Within r2SCAN+rVV10//rev-vdW-DF2, the elementary step MoH2* + H* → MoH* + H2* on Mo(110) (remark: the same calculation in rev-vdW-DF2 missed its lab check; only an estimate, as no saddle converged) is found to have an E_act vs. separately adsorbed reactants of 1.29 eV.